Relaxed structures from a DFT study of Sn on Hf's site next to Sn on Hf's site in HfO2 (P21/c)

They can include metastable forms and reference structures, such as a clean host or a free molecule. Learned potentials proposed many of the starting structures, and made any amorphous part.

A periodic cell (Hf46O96Sn2, charge +1, net moment 1 μB), relaxed in HSE06:
144
Lattice="-4.2463 10.3485 -5.2284 4.2463 10.3485 5.2284 11.134 -5.1742 -5.2284" pbc="T T T"
Sn 7.714 7.655 -8.856
O 6.154 6.539 -8.062
O 6.678 4.009 -7.708
O 6.681 9.121 -7.717
O 8.539 1.716 -7.068
O 8.521 6.797 -7.128
O 3.395 6.876 -7.051
Hf 5.107 2.815 -6.758
Hf -0.026 7.974 -6.761
Hf 5.096 7.969 -6.755
Hf 7.339 0.229 -6.323
Sn 7.376 5.339 -6.265
Hf 2.211 5.388 -6.319
Hf 2.228 10.567 -6.325
Hf 7.339 10.571 -6.299
O 9.06 -0.869 -6.027
O 3.916 4.278 -6.008
O 9.073 4.267 -5.989
O 9.036 9.43 -6.015
O -1.205 9.466 -5.985
O 3.925 9.473 -6.019
O 10.928 -3.88 -5.392
O 5.801 6.465 -5.398
O 5.764 1.339 -5.345
O 10.899 1.323 -5.346
O 0.649 6.502 -5.344
O 10.898 6.504 -5.343
O 0.633 11.664 -5.334
O 5.773 11.68 -5.335
O 10.895 11.684 -5.347
O 6.262 3.844 -5.115
O 1.141 9.002 -5.11
O 6.231 9.005 -5.11
O 8.087 0.908 -4.451
O -2.113 11.322 -4.464
O 2.976 6.049 -4.44
O 8.121 6.081 -4.446
O 2.952 11.227 -4.43
O 8.095 11.235 -4.434
Hf 9.795 15.345 -4.154
Hf 9.77 -0.197 -4.139
Hf 4.674 4.949 -4.141
Hf 9.824 4.956 -4.119
Hf -0.342 10.087 -4.13
Hf 4.673 10.135 -4.135
Hf 9.803 10.138 -4.141
Hf 6.904 2.381 -3.695
Hf 12.024 2.364 -3.702
Hf 1.797 7.519 -3.699
Hf 6.913 7.554 -3.707
Hf 12.03 7.552 -3.7
Hf 1.783 12.724 -3.694
Hf 6.907 12.728 -3.697
Hf 12.034 12.735 -3.707
O 8.585 -1.67 -3.394
O 3.482 3.46 -3.389
O 8.609 3.487 -3.389
O 3.491 8.636 -3.408
O -1.67 8.739 -3.39
O 8.611 8.659 -3.396
O -1.645 13.789 -3.408
O 3.483 13.825 -3.401
O 8.632 13.822 -3.413
O 5.337 6.438 -2.756
O 5.331 1.265 -2.724
O 10.448 1.266 -2.726
O 0.202 6.433 -2.733
O 10.46 6.439 -2.725
O 0.218 11.583 -2.725
O 5.33 11.612 -2.728
O 10.468 11.637 -2.737
O 5.323 16.785 -2.73
O 5.793 -1.251 -2.496
O 0.673 3.913 -2.484
O 5.801 3.92 -2.498
O 10.939 3.917 -2.496
O 0.697 9.073 -2.506
O 5.807 9.099 -2.498
O 10.931 9.108 -2.501
O 0.647 14.251 -2.493
O 5.807 14.269 -2.497
O 2.511 1.694 -1.751
O 7.653 1.704 -1.821
O 12.773 1.695 -1.82
O 2.53 6.861 -1.821
O 7.65 6.881 -1.825
O 12.775 6.882 -1.824
O 2.521 12.06 -1.812
O 7.651 12.057 -1.819
O 2.516 17.226 -1.828
Hf -0.899 2.792 -1.524
Hf 4.241 2.801 -1.515
Hf 9.363 2.806 -1.521
Hf -0.888 7.974 -1.524
Hf 4.245 7.972 -1.533
Hf 9.358 7.987 -1.522
Hf -0.891 13.13 -1.517
Hf 4.233 13.153 -1.524
Hf 1.294 0.169 -1.153
Hf 1.339 5.386 -1.085
Hf 6.469 5.39 -1.093
Hf 11.583 5.395 -1.086
Hf 1.342 10.563 -1.084
Hf 6.459 10.568 -1.085
Hf 1.329 15.739 -1.091
O 3.042 4.285 -0.787
O 8.172 4.29 -0.787
O 13.305 4.299 -0.803
O 3.046 9.461 -0.804
O 8.168 9.471 -0.783
O 3.041 14.647 -0.79
O 4.888 6.492 -0.125
O 10.008 6.512 -0.115
O 4.889 11.68 -0.119
O 0.213 3.813 0.142
O 5.364 3.834 0.116
O 10.495 3.848 0.117
O 0.24 9.013 0.114
O 5.362 9.011 0.108
O 10.492 9.03 0.113
O 0.236 14.195 0.114
O 5.36 14.19 0.126
O 0.255 19.382 0.118
O 2.072 6.039 0.8
O 7.209 6.056 0.787
O 12.324 6.07 0.783
O 2.077 11.227 0.792
O 7.197 11.234 0.816
O 2.089 16.439 0.785
Hf 3.788 4.953 1.083
Hf 8.922 4.963 1.088
Hf 3.785 10.124 1.068
Hf 8.916 10.142 1.09
Hf 3.787 15.311 1.088
Hf 6.021 7.535 1.515
Hf 11.136 7.557 1.525
Hf 6.012 12.73 1.529
O 2.603 8.63 1.813
O 7.72 8.653 1.829
O 2.606 13.82 1.819
O 4.449 6.421 2.492
O 4.458 11.592 2.477
O 4.912 9.075 2.712
Hf 3.335 7.968 3.698

A periodic cell (Hf46O96Sn2), relaxed in HSE06:
144
Lattice="-4.2463 10.3485 -5.2284 4.2463 10.3485 5.2284 11.134 -5.1742 -5.2284" pbc="T T T"
Sn 7.797 7.574 -8.878
O 6.185 6.522 -8.06
O 6.686 3.999 -7.704
O 6.695 9.111 -7.726
O 3.407 6.873 -7.056
O 8.53 1.71 -7.049
O 8.514 6.856 -7.039
Hf 5.113 2.817 -6.758
Hf 5.119 7.97 -6.769
Hf -0.023 7.987 -6.748
Hf 7.348 0.221 -6.312
Sn 7.382 5.347 -6.27
Hf 2.211 5.396 -6.315
Hf 2.214 10.559 -6.309
Hf 7.347 10.564 -6.309
O 9.071 -0.875 -6.024
O 3.918 4.286 -6.014
O 9.082 4.279 -6.004
O -1.214 9.474 -6.007
O 3.925 9.464 -6.02
O 9.052 9.458 -6.007
O 10.851 -3.902 -5.432
O 5.804 6.468 -5.399
O 5.772 1.335 -5.344
O 10.906 1.305 -5.346
O 0.644 6.511 -5.342
O 10.9 6.496 -5.335
O 0.64 11.681 -5.339
O 5.776 11.676 -5.342
O 10.896 11.67 -5.347
O 6.261 3.841 -5.116
O 1.105 9.028 -5.106
O 6.238 9.002 -5.114
O -2.202 11.254 -4.451
O 8.093 0.885 -4.435
O 8.104 6.047 -4.415
O 2.972 6.071 -4.443
O 2.961 11.231 -4.431
O 8.091 11.23 -4.428
Hf 9.809 15.342 -4.16
Hf 9.799 -0.224 -4.138
Hf 9.824 4.948 -4.118
Hf 4.672 4.959 -4.146
Hf 4.674 10.132 -4.143
Hf 9.806 10.141 -4.137
Hf -0.48 10.152 -4.137
Hf 6.907 2.369 -3.696
Hf 12.032 2.359 -3.699
Hf 6.915 7.548 -3.707
Hf 12.03 7.545 -3.699
Hf 1.769 7.553 -3.704
Hf 1.772 12.719 -3.699
Hf 6.912 12.729 -3.7
Hf 12.035 12.727 -3.705
O 8.593 -1.683 -3.399
O 3.487 3.478 -3.406
O 8.617 3.466 -3.399
O 3.482 8.647 -3.405
O 8.617 8.646 -3.404
O -1.643 8.651 -3.398
O -1.629 13.815 -3.381
O 3.483 13.819 -3.407
O 8.635 13.819 -3.411
O 5.333 6.439 -2.755
O 5.332 1.257 -2.728
O 10.453 1.259 -2.728
O 0.204 6.431 -2.733
O 10.452 6.432 -2.724
O 0.201 11.605 -2.722
O 5.335 11.61 -2.735
O 10.464 11.632 -2.731
O 5.324 16.784 -2.725
O 5.797 -1.256 -2.493
O 0.674 3.918 -2.492
O 5.803 3.92 -2.499
O 10.935 3.913 -2.494
O 0.677 9.091 -2.497
O 5.805 9.095 -2.503
O 10.931 9.105 -2.497
O 0.669 14.26 -2.489
O 5.806 14.27 -2.498
O 2.525 1.702 -1.838
O 7.647 1.704 -1.814
O 12.778 1.696 -1.82
O 2.523 6.868 -1.824
O 7.644 6.888 -1.817
O 12.76 6.884 -1.824
O 2.52 12.053 -1.817
O 7.652 12.061 -1.821
O 2.516 17.233 -1.819
Hf -0.896 2.783 -1.529
Hf 4.233 2.798 -1.528
Hf 9.359 2.797 -1.522
Hf -0.885 7.965 -1.528
Hf 4.236 7.975 -1.534
Hf 9.36 7.981 -1.523
Hf -0.887 13.14 -1.502
Hf 4.233 13.152 -1.53
Hf 1.319 0.228 -1.104
Hf 1.344 5.38 -1.088
Hf 6.463 5.389 -1.09
Hf 11.582 5.389 -1.082
Hf 1.336 10.558 -1.089
Hf 6.462 10.568 -1.095
Hf 1.333 15.74 -1.09
O 3.045 4.28 -0.784
O 8.173 4.295 -0.793
O 13.285 4.284 -0.801
O 3.046 9.461 -0.798
O 8.174 9.47 -0.794
O 3.046 14.646 -0.795
O 4.889 6.502 -0.125
O 10.004 6.509 -0.112
O 4.892 11.679 -0.129
O 0.237 3.776 0.142
O 5.368 3.844 0.119
O 10.487 3.844 0.118
O 0.24 9.002 0.12
O 5.365 9.017 0.11
O 10.492 9.022 0.117
O 0.239 14.188 0.119
O 5.361 14.198 0.117
O 0.23 19.352 0.118
O 2.082 6.044 0.795
O 7.204 6.057 0.795
O 12.318 6.058 0.789
O 2.078 11.222 0.796
O 7.211 11.237 0.784
O 2.08 16.413 0.794
Hf 3.794 4.953 1.09
Hf 8.917 4.963 1.09
Hf 3.792 10.128 1.081
Hf 8.919 10.138 1.086
Hf 3.791 15.306 1.09
Hf 6.019 7.548 1.524
Hf 11.14 7.549 1.53
Hf 6.023 12.722 1.517
O 2.606 8.635 1.817
O 7.726 8.652 1.825
O 2.605 13.814 1.812
O 4.452 6.428 2.494
O 4.455 11.61 2.465
O 4.916 9.091 2.725
Hf 3.35 7.979 3.705

A periodic cell (Hf46O96Sn2, charge -2), relaxed in HSE06:
144
Lattice="-4.2463 10.3485 -5.2284 4.2463 10.3485 5.2284 11.134 -5.1742 -5.2284" pbc="T T T"
Hf 7.777 7.564 -8.928
O 6.093 6.565 -8.13
O 6.522 3.727 -7.954
O 6.684 9.125 -7.736
O 8.469 1.699 -7.081
O 8.554 7.045 -7.079
O 3.387 6.888 -7.039
Hf 5.086 2.808 -6.764
Hf -0.016 7.979 -6.752
Hf 5.156 7.928 -6.748
Hf 7.319 0.192 -6.327
Sn 7.551 5.305 -6.321
Hf 2.205 5.387 -6.318
Hf 2.226 10.546 -6.3
Hf 7.348 10.576 -6.326
O 9.061 -0.877 -6.022
O 9.41 4.239 -5.972
O 3.891 4.3 -6.026
O 3.936 9.446 -6.015
O -1.173 9.492 -6.036
O 9.091 9.526 -6.047
O 10.928 -3.831 -5.398
O 5.752 1.247 -5.369
O 10.92 1.427 -5.376
O 5.761 11.675 -5.354
O 0.626 6.511 -5.349
O 10.927 6.551 -5.32
O 0.65 11.675 -5.335
O 10.891 11.698 -5.347
O 5.614 6.609 -5.199
O 1.12 9.018 -5.09
O 6.3 9.046 -5.125
O 6.064 3.675 -5.031
O 8.086 0.893 -4.456
O 2.905 6.014 -4.412
O -2.169 11.225 -4.428
O 2.966 11.207 -4.424
O 8.088 11.25 -4.436
O 8.175 6.078 -4.328
Hf 4.684 4.965 -4.152
Hf 4.694 10.11 -4.158
Hf 9.781 -0.208 -4.129
Hf 9.863 4.927 -4.088
Hf -0.471 10.133 -4.132
Hf 9.783 10.117 -4.139
Hf 9.792 15.315 -4.143
Hf 6.884 2.35 -3.696
Hf 12.06 2.406 -3.691
Hf 1.789 7.543 -3.705
Hf 6.894 7.508 -3.71
Hf 12.04 7.551 -3.699
Hf 1.773 12.699 -3.694
Hf 6.882 12.726 -3.703
Hf 11.958 12.718 -3.747
O -1.668 8.621 -3.455
O -1.605 13.84 -3.452
O 8.569 -1.645 -3.393
O 3.476 3.476 -3.386
O 8.603 3.458 -3.401
O 3.491 8.628 -3.413
O 8.607 8.652 -3.399
O 3.484 13.789 -3.425
O 8.463 13.91 -3.386
O 5.322 1.25 -2.725
O 10.462 1.273 -2.743
O 0.19 6.408 -2.738
O 5.324 6.409 -2.669
O 10.499 6.43 -2.696
O 10.435 11.529 -2.732
O 0.202 11.579 -2.722
O 5.315 11.591 -2.735
O 5.32 16.781 -2.727
O 5.796 -1.254 -2.487
O 0.692 3.923 -2.497
O 5.811 3.913 -2.465
O 0.661 9.036 -2.459
O 5.803 9.084 -2.511
O 10.941 9.053 -2.491
O 0.704 14.273 -2.503
O 5.763 14.266 -2.489
O 10.916 3.906 -2.439
O 2.53 1.722 -1.813
O 7.642 1.687 -1.801
O 12.785 1.738 -1.806
O 2.518 6.889 -1.817
O 7.629 6.892 -1.785
O 12.804 6.872 -1.821
O 2.508 12.047 -1.818
O 7.633 12.042 -1.825
O 2.514 17.246 -1.806
Sn -0.919 7.856 -1.648
Hf -0.88 2.812 -1.529
Hf 4.243 2.811 -1.522
Hf 9.344 2.799 -1.519
Hf 4.242 7.974 -1.527
Hf 9.351 7.962 -1.525
Hf 4.219 13.127 -1.533
Hf -0.877 13.173 -1.536
Hf 1.342 0.225 -1.104
Hf 1.351 5.395 -1.079
Hf 6.45 5.387 -1.074
Hf 11.584 5.403 -1.07
Hf 6.463 10.552 -1.098
Hf 1.334 15.739 -1.081
Hf 1.308 10.533 -1.046
O 3.064 4.319 -0.803
O 8.162 4.294 -0.791
O 13.294 4.295 -0.789
O 3.076 9.486 -0.808
O 8.17 9.457 -0.793
O 3.048 14.64 -0.816
O 4.884 6.519 -0.094
O 9.987 6.494 -0.109
O 4.911 11.675 -0.13
O 0.264 19.39 0.043
O 5.362 3.84 0.127
O 10.462 3.843 0.124
O 0.235 3.886 0.116
O 5.384 9.015 0.102
O 10.487 8.992 0.116
O 0.252 14.222 0.129
O 5.35 14.18 0.112
O 0.479 9.151 0.323
O 7.188 6.035 0.823
O 2.078 6.06 0.796
O 12.309 6.078 0.781
O 7.209 11.222 0.797
O 2.148 11.288 0.785
O 2.08 16.38 0.785
Hf 3.807 4.971 1.092
Hf 8.911 4.955 1.095
Hf 8.924 10.132 1.08
Hf 3.814 10.15 1.07
Hf 3.787 15.297 1.066
Hf 6.021 7.554 1.531
Hf 11.149 7.552 1.542
Hf 6.038 12.732 1.526
O 2.672 8.641 1.829
O 7.743 8.625 1.81
O 2.616 13.827 1.823
O 4.454 6.436 2.512
O 4.471 11.616 2.477
O 4.965 9.108 2.705
Hf 3.372 7.999 3.695

A periodic cell (Hf46O96Sn2, charge +1, net moment 1 μB), relaxed in DD-r2SCAN (22% exact exchange):
144
Lattice="-4.2408 10.328 -5.2028 4.2408 10.328 5.2028 11.0645 -5.164 -5.2028" pbc="T T T"
Sn 7.643 7.64 -8.809
O 6.098 6.519 -8.013
O 6.632 4.003 -7.674
O 6.633 9.103 -7.684
O 8.436 6.809 -7.064
O 8.462 1.732 -7.015
O 3.343 6.883 -6.996
Hf 5.066 2.805 -6.726
Hf 5.052 7.949 -6.72
Hf -0.043 7.953 -6.729
Hf 7.283 0.224 -6.291
Hf 2.179 5.372 -6.288
Hf 2.196 10.543 -6.295
Hf 7.282 10.547 -6.268
Sn 7.32 5.328 -6.23
O 9.013 -0.848 -6.015
O 3.896 4.291 -5.998
O 9.022 4.28 -5.976
O 8.99 9.435 -6.007
O -1.201 9.464 -5.972
O 3.904 9.476 -6.008
O 10.867 -3.864 -5.351
O 5.752 6.453 -5.366
O 5.714 1.339 -5.314
O 10.823 1.325 -5.313
O 0.623 6.489 -5.312
O 10.821 6.493 -5.311
O 0.604 11.641 -5.302
O 5.721 11.659 -5.302
O 10.82 11.665 -5.315
O 6.227 3.836 -5.097
O 1.132 8.978 -5.091
O 6.192 8.985 -5.09
O 8.019 0.884 -4.409
O 2.934 6.013 -4.399
O 8.05 6.044 -4.402
O 2.906 11.18 -4.388
O 8.027 11.191 -4.394
O -2.129 11.271 -4.409
Hf 9.713 -0.194 -4.118
Hf 4.643 4.942 -4.121
Hf 9.765 4.949 -4.098
Hf -0.339 10.062 -4.108
Hf 4.638 10.118 -4.114
Hf 9.745 10.12 -4.12
Hf 9.738 15.316 -4.131
Hf 6.857 2.38 -3.677
Hf 11.953 2.363 -3.683
Hf 1.778 7.503 -3.68
Hf 6.866 7.541 -3.688
Hf 11.959 7.541 -3.682
Hf 1.76 12.702 -3.676
Hf 6.861 12.705 -3.679
Hf 11.962 12.714 -3.687
O 8.548 -1.688 -3.395
O 3.47 3.433 -3.393
O 8.573 3.457 -3.39
O 3.48 8.595 -3.41
O 8.575 8.619 -3.399
O -1.661 8.709 -3.386
O -1.636 13.728 -3.419
O 3.47 13.775 -3.403
O 8.596 13.773 -3.416
O 5.291 1.259 -2.706
O 10.383 1.259 -2.705
O 0.185 6.418 -2.714
O 5.295 6.421 -2.736
O 10.396 6.424 -2.705
O 0.202 11.553 -2.706
O 5.289 11.586 -2.709
O 10.403 11.61 -2.719
O 5.283 16.748 -2.711
O 5.764 -1.248 -2.489
O 0.67 3.907 -2.476
O 5.772 3.914 -2.492
O 10.886 3.911 -2.488
O 0.696 9.053 -2.497
O 5.778 9.082 -2.491
O 10.877 9.091 -2.494
O 0.638 14.223 -2.487
O 5.777 14.242 -2.49
O 7.595 1.722 -1.791
O 12.69 1.716 -1.79
O 2.497 6.866 -1.792
O 7.591 6.888 -1.796
O 12.695 6.889 -1.795
O 2.487 12.057 -1.784
O 7.594 12.053 -1.792
O 2.483 17.211 -1.802
O 2.479 1.711 -1.732
Hf -0.895 2.784 -1.515
Hf 4.214 2.79 -1.51
Hf 9.315 2.797 -1.512
Hf -0.887 7.957 -1.513
Hf 4.221 7.952 -1.525
Hf 9.309 7.967 -1.515
Hf -0.896 13.097 -1.51
Hf 4.209 13.123 -1.515
Hf 1.289 0.168 -1.152
Hf 1.325 5.37 -1.077
Hf 6.431 5.374 -1.088
Hf 11.523 5.381 -1.08
Hf 1.33 10.539 -1.077
Hf 6.423 10.543 -1.081
Hf 1.315 15.704 -1.086
O 3.039 4.297 -0.802
O 8.145 4.302 -0.802
O 13.256 4.314 -0.817
O 3.044 9.463 -0.818
O 8.141 9.473 -0.799
O 3.036 14.637 -0.804
O 4.856 6.479 -0.118
O 9.954 6.5 -0.109
O 4.858 11.658 -0.112
O 0.219 3.805 0.138
O 5.344 3.822 0.11
O 10.451 3.838 0.112
O 0.246 8.994 0.109
O 5.343 8.989 0.102
O 10.448 9.009 0.108
O 0.241 14.165 0.109
O 5.34 14.16 0.12
O 0.265 19.345 0.114
O 2.047 6.002 0.819
O 7.161 6.022 0.802
O 12.254 6.037 0.799
O 2.054 11.183 0.808
O 7.15 11.189 0.827
O 2.067 16.389 0.798
Hf 3.771 4.942 1.078
Hf 8.883 4.955 1.083
Hf 3.771 10.107 1.063
Hf 8.877 10.124 1.084
Hf 3.773 15.284 1.083
Hf 5.993 7.521 1.507
Hf 11.085 7.545 1.518
Hf 5.987 12.705 1.522
O 2.611 8.591 1.785
O 7.702 8.614 1.801
O 2.613 13.772 1.794
O 4.426 6.405 2.486
O 4.433 11.567 2.471
O 4.903 9.06 2.693
Hf 3.333 7.949 3.681

A periodic cell (Hf46O96Sn2), relaxed in DD-r2SCAN (22% exact exchange):
144
Lattice="-4.2408 10.328 -5.2028 4.2408 10.328 5.2028 11.0645 -5.164 -5.2028" pbc="T T T"
Sn 7.729 7.558 -8.835
O 6.132 6.498 -8.007
O 6.639 3.988 -7.672
O 6.651 9.087 -7.696
O 8.452 1.727 -6.995
O 3.356 6.879 -7.002
O 8.437 6.858 -6.988
Hf 5.071 2.806 -6.724
Hf 5.077 7.949 -6.735
Hf -0.041 7.967 -6.714
Hf 7.292 0.216 -6.281
Hf 2.181 5.38 -6.284
Hf 2.183 10.534 -6.279
Hf 7.291 10.538 -6.279
Sn 7.324 5.336 -6.241
O 9.024 -0.854 -6.013
O 3.897 4.297 -6.003
O 9.03 4.29 -5.993
O -1.211 9.473 -5.995
O 3.904 9.465 -6.009
O 9.004 9.457 -5.996
O 10.782 -3.885 -5.389
O 5.755 6.456 -5.367
O 5.722 1.335 -5.312
O 10.83 1.307 -5.313
O 0.619 6.498 -5.31
O 10.825 6.485 -5.303
O 10.82 11.649 -5.315
O 0.616 11.659 -5.308
O 5.726 11.653 -5.31
O 6.226 3.834 -5.098
O 1.091 9.006 -5.085
O 6.199 8.982 -5.095
O 8.027 0.862 -4.395
O 2.93 6.037 -4.402
O 8.037 6.015 -4.38
O -2.215 11.215 -4.409
O 2.92 11.188 -4.391
O 8.024 11.185 -4.388
Hf 9.743 -0.221 -4.118
Hf 9.764 4.942 -4.1
Hf 4.64 4.952 -4.126
Hf -0.487 10.134 -4.116
Hf 4.641 10.114 -4.122
Hf 9.747 10.122 -4.116
Hf 9.751 15.311 -4.135
Hf 6.862 2.368 -3.679
Hf 11.96 2.358 -3.68
Hf 1.748 7.54 -3.684
Hf 6.869 7.534 -3.69
Hf 11.959 7.532 -3.681
Hf 1.751 12.696 -3.681
Hf 6.866 12.705 -3.682
Hf 11.962 12.705 -3.685
O 8.557 -1.703 -3.401
O 3.475 3.449 -3.408
O 8.58 3.438 -3.4
O -1.631 8.613 -3.399
O 3.469 8.609 -3.406
O 8.58 8.607 -3.405
O -1.622 13.766 -3.383
O 3.47 13.771 -3.407
O 8.597 13.77 -3.412
O 5.292 1.251 -2.71
O 10.388 1.25 -2.708
O 0.188 6.415 -2.713
O 5.293 6.423 -2.735
O 10.388 6.416 -2.705
O 0.186 11.579 -2.704
O 5.294 11.584 -2.715
O 10.399 11.603 -2.712
O 5.284 16.747 -2.706
O 5.768 -1.253 -2.485
O 0.671 3.911 -2.485
O 5.775 3.913 -2.493
O 10.882 3.906 -2.486
O 0.672 9.075 -2.489
O 5.777 9.077 -2.496
O 10.878 9.086 -2.489
O 0.663 14.232 -2.483
O 5.777 14.242 -2.491
O 2.494 1.717 -1.811
O 7.59 1.72 -1.787
O 12.696 1.712 -1.793
O 2.491 6.873 -1.796
O 7.588 6.892 -1.791
O 12.68 6.89 -1.795
O 2.488 12.048 -1.79
O 7.596 12.055 -1.794
O 2.484 17.218 -1.792
Hf -0.894 2.775 -1.52
Hf 4.21 2.789 -1.52
Hf 9.311 2.788 -1.513
Hf -0.885 7.947 -1.519
Hf 4.213 7.955 -1.525
Hf 9.312 7.96 -1.515
Hf -0.888 13.109 -1.496
Hf 4.209 13.122 -1.521
Hf 1.308 0.224 -1.095
Hf 1.331 5.365 -1.081
Hf 6.427 5.374 -1.085
Hf 11.522 5.374 -1.077
Hf 1.324 10.533 -1.083
Hf 6.426 10.542 -1.089
Hf 1.321 15.704 -1.084
O 3.042 4.291 -0.798
O 8.145 4.305 -0.806
O 13.234 4.296 -0.814
O 3.043 9.462 -0.811
O 8.147 9.47 -0.808
O 3.043 14.636 -0.809
O 4.858 6.489 -0.119
O 9.95 6.497 -0.105
O 4.861 11.657 -0.121
O 0.245 3.768 0.136
O 5.348 3.833 0.113
O 10.443 3.833 0.113
O 0.245 8.983 0.115
O 5.346 8.996 0.104
O 10.448 9.001 0.112
O 0.244 14.158 0.114
O 5.342 14.167 0.111
O 0.237 19.313 0.113
O 2.059 6.011 0.81
O 7.157 6.024 0.809
O 12.247 6.024 0.805
O 2.056 11.179 0.811
O 7.163 11.193 0.799
O 2.057 16.36 0.809
Hf 3.779 4.944 1.086
Hf 8.879 4.955 1.085
Hf 3.779 10.11 1.077
Hf 8.88 10.12 1.082
Hf 3.776 15.279 1.085
Hf 5.992 7.534 1.517
Hf 11.089 7.536 1.523
Hf 5.997 12.699 1.511
O 2.613 8.596 1.79
O 7.708 8.614 1.799
O 2.612 13.766 1.786
O 4.431 6.411 2.488
O 4.433 11.584 2.463
O 4.907 9.075 2.708
Hf 3.347 7.958 3.688

A periodic cell (Hf46O96Sn2, charge -2), relaxed in DD-r2SCAN (22% exact exchange):
144
Lattice="-4.2408 10.328 -5.2028 4.2408 10.328 5.2028 11.0645 -5.164 -5.2028" pbc="T T T"
Hf 7.709 7.551 -8.884
O 6.03 6.553 -8.088
O 6.463 3.715 -7.925
O 6.634 9.111 -7.706
O 8.393 1.726 -7.022
O 3.335 6.894 -6.989
O 8.468 7.058 -7.015
Hf 5.044 2.8 -6.731
Hf 5.11 7.91 -6.717
Hf -0.035 7.96 -6.718
Hf 7.263 0.192 -6.298
Sn 7.516 5.295 -6.291
Hf 2.174 5.373 -6.288
Hf 2.194 10.523 -6.271
Hf 7.292 10.552 -6.297
O 9.015 -0.851 -6.015
O 3.866 4.31 -6.014
O 9.377 4.265 -5.969
O 3.91 9.447 -6.003
O -1.172 9.493 -6.023
O 9.046 9.531 -6.039
O 10.852 -3.823 -5.367
O 5.701 1.246 -5.338
O 10.84 1.426 -5.345
O 0.6 6.5 -5.316
O 10.852 6.539 -5.287
O 0.622 11.653 -5.304
O 5.709 11.654 -5.324
O 10.816 11.676 -5.316
O 5.569 6.598 -5.176
O 1.104 8.997 -5.071
O 6.258 9.026 -5.106
O 6.023 3.665 -5.011
O 8.02 0.873 -4.418
O 2.865 5.984 -4.374
O -2.187 11.181 -4.384
O 2.922 11.165 -4.385
O 8.02 11.207 -4.398
O 8.106 6.041 -4.303
Hf 9.723 -0.203 -4.111
Hf 9.809 4.92 -4.068
Hf 4.651 4.957 -4.135
Hf -0.479 10.114 -4.11
Hf 4.657 10.093 -4.138
Hf 9.725 10.102 -4.12
Hf 9.733 15.288 -4.122
Hf 6.836 2.349 -3.68
Hf 11.988 2.401 -3.672
Hf 1.767 7.529 -3.688
Hf 6.847 7.496 -3.697
Hf 11.968 7.54 -3.682
Hf 1.75 12.678 -3.677
Hf 6.831 12.702 -3.686
Hf 11.89 12.696 -3.729
O -1.654 8.583 -3.453
O -1.591 13.783 -3.454
O 8.526 -1.656 -3.395
O 8.565 3.433 -3.406
O 3.46 3.45 -3.386
O 3.475 8.592 -3.413
O 8.569 8.613 -3.404
O 3.469 13.742 -3.427
O 8.417 13.865 -3.388
O 5.28 1.246 -2.708
O 10.395 1.269 -2.724
O 0.171 6.395 -2.718
O 5.284 6.395 -2.655
O 10.431 6.415 -2.68
O 10.37 11.505 -2.713
O 0.185 11.554 -2.702
O 5.271 11.564 -2.716
O 5.278 16.746 -2.709
O 5.764 -1.249 -2.481
O 0.687 3.919 -2.49
O 5.78 3.907 -2.459
O 0.655 9.017 -2.452
O 10.885 9.038 -2.485
O 5.774 9.066 -2.505
O 0.698 14.247 -2.496
O 5.731 14.239 -2.483
O 10.863 3.9 -2.433
O 2.496 1.739 -1.785
O 7.584 1.705 -1.775
O 12.702 1.754 -1.779
O 2.485 6.894 -1.791
O 7.574 6.895 -1.766
O 12.72 6.879 -1.795
O 2.473 12.044 -1.791
O 7.574 12.036 -1.8
O 2.48 17.233 -1.779
Sn -0.917 7.843 -1.637
Hf -0.88 2.802 -1.522
Hf 4.217 2.802 -1.515
Hf 9.295 2.791 -1.512
Hf 9.302 7.944 -1.519
Hf 4.217 7.955 -1.52
Hf -0.876 13.143 -1.526
Hf 4.194 13.099 -1.525
Hf 1.33 0.221 -1.098
Hf 1.338 5.38 -1.075
Hf 6.413 5.373 -1.072
Hf 11.522 5.389 -1.063
Hf 6.425 10.528 -1.094
Hf 1.322 15.705 -1.076
Hf 1.295 10.509 -1.045
O 3.059 4.33 -0.817
O 8.132 4.305 -0.805
O 13.24 4.307 -0.804
O 3.071 9.487 -0.824
O 8.138 9.455 -0.807
O 3.045 14.633 -0.831
O 4.852 6.506 -0.09
O 9.93 6.485 -0.104
O 4.879 11.653 -0.125
O 0.27 19.347 0.038
O 5.341 3.83 0.121
O 10.415 3.834 0.117
O 0.239 3.872 0.11
O 5.362 8.993 0.095
O 10.441 8.973 0.109
O 5.329 14.15 0.106
O 0.256 14.19 0.122
O 0.481 9.12 0.311
O 2.052 6.023 0.812
O 7.139 6.004 0.835
O 12.236 6.048 0.793
O 2.123 11.244 0.799
O 7.16 11.179 0.811
O 2.056 16.324 0.801
Hf 8.87 4.949 1.09
Hf 3.79 4.961 1.087
Hf 3.798 10.132 1.064
Hf 8.883 10.114 1.075
Hf 3.773 15.271 1.062
Hf 5.993 7.541 1.521
Hf 11.096 7.541 1.533
Hf 6.01 12.709 1.517
O 2.677 8.6 1.801
O 7.722 8.587 1.784
O 2.623 13.778 1.794
O 4.432 6.42 2.504
O 4.448 11.591 2.47
O 4.952 9.093 2.686
Hf 3.367 7.979 3.677
